Simulation summary

Within RPBE, Pt$_2$Ni$_2$GeSi$_3$ (Pm, monoclinic) (-1.6% uniaxial deformation along [010]) is found to have a strain energy of 1.281 meV atom⁻¹ and a uniaxial stress σ (positive in tension) of -1.892 GPa.